[HISS] Ba₂SrAu₃Zn₆Ga₃ (Fmm2, #42) (remark: doubtful: it includes the strain energy of another functional's geometry): alloy formation enthalpy from the I4mm parent compounds BaAuZn₂Ga and SrAuZn₂Ga = 0.320 meV atom⁻¹